Formula	Space group	System	Theory	N(E) within ~0.2 eV of EF [states/eV per atom]	Electron spin polarization in an energy window around EF [%]	Maximum atom-resolved spin moment [Bohr magnetons]
BaSrTiRuO₆	F-43m	under uniaxial strain of +4.5% in the [111] direction, other dimensions fixed	MS-PBEl	0.234	-99.92	1.392
Fe2Co3Pt4	C2/m	-	r2SCAN	0.521	-53.52	3.327